DFT results

Q: What does PBEsol give for ClLiNNb (P-6m2)?
A: The unit cell dimension a is 3.033 angstrom, the c lattice constant is 13.17 angstrom, the mass per unit volume is 4.728 g/cm^3 and the mean nearest-neighbor separation is 2.297 angstrom.

Task: estimate the PBEsol result for defect chalcopyrite HgGa2Se4 (I-4) (-0.75% uniaxial strain along [001]).
Answer: unit cell dimension a 5.745 angstrom, c lattice constant 10.73 angstrom, mass per unit volume 6.150 g/cm^3, mean nearest-neighbor separation 2.457 angstrom, minimum first-shell distance around Ga 2.423 angstrom and maximum first-shell bond length around gallium 2.428 angstrom
When unstrained HgGa2Se4 (defect chalcopyrite, I-4) is measured, a = 5.715, c = 10.78 Å (298 K) and the density is 6.18 g/cm³.

Task: estimate the PBE+D3(BJ) result for AgAlClN (R3m).
Answer: unit cell dimension a 3.804 angstrom, c lattice constant 18.55 angstrom, mass per unit volume 3.950 g/cm^3 and mean nearest-neighbor separation 2.065 angstrom

Q: What does PBEsol give for ordered CdS0.5Se0.5 (P3m1) (P3m1 ordered phase, 50% dissimilar pairs)?
A: The unit cell dimension a is 4.204 angstrom, the c lattice constant is 20.60 angstrom, the mass per unit volume is 5.307 g/cm^3 and the mean nearest-neighbor separation is 2.548 angstrom.